Calculated properties

Task: estimate the r²SCAN result for LaPdGe (I41md).
Answer: La 5d contribution to N(E_F) in states per eV per La atom 0.55, La 4f contribution to N(E_F) in states per eV per La atom 0.086, Pd 4d contribution to N(E_F) in states per eV per Pd atom 0.25, Ge 4s contribution to N(E_F) in states per eV per Ge atom 0.012 and Ge 4p contribution to N(E_F) in states per eV per Ge atom 0.65

Task: estimate the HSE06 result for CuNi6S8 (R-3, #148).
Answer: size of the largest magnetic moment inside any nickel atomic sphere 0.43 μ_B

Q: What does r²SCAN give for Sc2Zn4Al3 (Cmce, #64)?
A: The absorptive part of the interband relative permittivity at 3 eV is 15 and the absorptive part of the interband relative permittivity at 5 eV is 8.9.

Q: What does r²SCAN give for Rh3Zn2Si2 (R-3m, #166)?
A: The Rh 4d PDOS per atom integrated over occupied states is 8.5, the occupied Rh 4d band center relative to the Fermi level is -3.09 eV, the Zn 3d PDOS per atom integrated over occupied states is 10, the occupied Zn 3d band center relative to the Fermi level is -7.14 eV, the Si 3p PDOS per atom integrated over occupied states is 2.8 and the occupied Si 3p band center relative to the Fermi level is -4.49 eV.